BaCd2P2 [P-3m1, #164], (11-20)-oriented surface, 4.5 Å thick layer by HSE06@PBE -> E_vac − E_CBM 2.7 eV
Pt2Si3 [P63/mmc, #194] by PET-OMAD-S (machine-learned potential) -> formation energy -0.6 eV per atom
ordered GaSe0.75S0.25 [P3m1, #156], V_Se (q = 0) (site 3 of 3), cell size N_atoms = 32 by PBE+D3(BJ) -> mean outward relaxation of the nearest neighbours around the defect -0.228 Å, greatest distance moved by any host atom 0.234 Å
PdPt5Ga2 [I4/mmm, #139] by DFT (PBE) (remark: doubtful: the cell and its end members may not have kept one structure) -> Pt3Ga–Pd3Ga mixing energy (Pm-3m endmembers as reference) -2.534 meV atom⁻¹
barium tritelluride [P-421m, #113], (100)-oriented surface, 4.0 Å thick layer by HSE06 hybrid DFT -> calculated min. direct gap 1.678 eV
ZnSnAsSb [R3m, #160], (11-20)-oriented surface, 4.3 Å thick layer by DFT (PBEsol) -> mean nearest-neighbour distance 2.517 Å, film thickness measured between the outermost atomic centers 2.694 Å, minimum distance between any two atoms 2.402 Å
ordered W0.5Mo0.5Se1.75Te0.25 [P3m1, #156], Te_i (q = 0), cell size N_atoms = 36 by PBE+D3(BJ) -> greatest distance moved by any host atom 1.844 Å
Mn2GaAl [Pmmm], (110) surface, 6.5 Å film by DFT (PBE) -> magnetization M 1.4 μ_B/atom
SrPbLa4O8 [Amm2, #38] by r2SCAN meta-GGA -> formation energy -3.1 eV per atom
GaVC2 [P3m1, #156], Hg_Ga (4-fold site), 1 out of 8 by PET-MAD-S 1.6 (machine-learned potential) -> substitutional energy 2.9 eV
Na4ZrSnSe6 [P1, #1] by MACE-MPA-0 (machine-learned potential) -> G_H 13.21 GPa, VRH Young's modulus 32.78 GPa, highest phonon frequency at q = 0 for the cell used in the calculation 221.9 cm⁻¹, Poisson's ratio from the Hill-averaged bulk and shear moduli 0.241, polycrystalline longitudinal elastic wave velocity v_l 3.071 km s⁻¹, S-wave velocity of the polycrystalline material 1.794 km s⁻¹
cubic barium chloride [Fm-3m, #225], (110)-oriented surface, 10.3 Å thick layer by DFT (PBE) -> ionization potential (IP) 6.2 eV
2H-aluminum phosphide, (11-20)-oriented surface, 5.8 Å thick layer by PBE+D3 -> E_vac − E_CBM 4.4 eV
GaB2As3 [P3m1, #156], B_As (q = 0) (site 5 of 6), vs. pure elements, 36 atoms/cell by PET-MAD-S 1.6 (machine-learned potential) -> E_form 2.7 eV
tantalum digermanide [Fddd, #70], (001)-oriented surface, 4.4 Å thick layer by DFT (PBE) (remark: doubtful: it includes the strain energy of another functional's geometry) -> surface energy 1.5 J/m²
cubic perovskite rubidium cadmium fluoride, Sr_Rb, 1 out of 8 by BLYP+D3 (remark: doubtful) -> substitutional energy -0.7 eV